Calculated properties

Within r2SCAN, MgCuP (space group P6$_3$mc) is found to have a heat of formation of -0.5 eV/atom.
Within r2SCAN+U+rVV10, NaLiCoCl4 (space group C2) is found to have an effective density of states in the valence band at 300 K of 1.1e+20 per cm³, an E(VB) − E(VB−1) in the spin channel of the valence-band maximum of 0.14 eV and an energy offset to the valence-band maximum of the other spin channel of 0.05 eV.
Within r2SCAN, Ba$_4$Pd$_2$Ag (space group Cm) is found to have a mean atomic volume of 37 Å3/atom.
Within r2SCAN, Sr$_2$Pd$_4$Zn$_3$Ge (space group P$\bar{4}$m2) is found to have a size of the Ge NMR quadrupolar coupling C$_Q$ of 9.26 MHz and a highest pure quadrupole resonance frequency of germanium of 1.54 MHz.
Within HSE06, Sr3CaMnTi3O12 (space group Pma2) is found to have a theoretical electronic band gap of 2.5 eV.
NaY$_3$SiS$_7$ (space group P6$_3$) was studied in r2SCAN, where its E_above_hull equals 60 meV atom⁻¹, its crystal binding energy relative to isolated atoms equals 5.09 eV/atom and its calculated density equals 3.66 g/cm^3. Measurements on it find a density of 3.821 g/cm³ (hexagonal, single crystal, X-ray density).
Within r2SCAN, ZrV$_2$Ru$_3$ (space group P4/mmm) (remark: metallic, and in good metals electrons carry most of the heat) is found to have an electronic contribution to the thermal conductivity at 300 K (Wiedemann–Franz law) of 17 W/(m·K), a Pugh ratio (K/G) of 2.77, a longitudinal wave speed c$_L$ of 5.97 km s⁻¹, a speed of sound (transverse waves) of 2.94 km s⁻¹, a mean sound velocity v$_m$ of 3.31 km s⁻¹, a Debye temperature T$_D$ of 401 K and a minimum lattice contribution to the thermal conductivity of 1.1 W/(m·K).
LiZn$_5$F$_{12}$ (space group Cmmm) was studied in r2SCAN, where its electric field gradient (EFG) V$_{zz}$ at lithium nuclei equals -0.08 ×10²¹ V/m², its EFG asymmetry (Li) equals 0.22, its size of the Li NMR quadrupolar coupling C$_Q$ equals 0.081 MHz and its highest pure quadrupole resonance frequency of lithium equals 0.041 MHz.